{"compound": "a-O₆₀Zn₂₀Sn₂₀", "system": "manganese substituting for tin", "method": "hybrid DFT (HSE06)", "remark": "this method failed its lab check; a learned potential made the glass; often metastable", "σ[ε(-1/-2)] over sites, level referenced to the VBM [eV]": 0.19}